Simulation summary

When AlAs (F-43m) with Ge on 1.56% of the As sites (3.4×10²⁰ cm⁻³) (periodic array of neutral dopants, at the undoped r2SCAN lattice, site symmetry -43m) is calculated with r2SCAN (remark: not checked against measurements), the mean nearest-neighbor distance of Ge is 2.442 Å, the displacement of Ge from the lattice site is 0.00 Å and the mean nearest-neighbor distance of the replaced atom in the undoped host is 2.459 Å.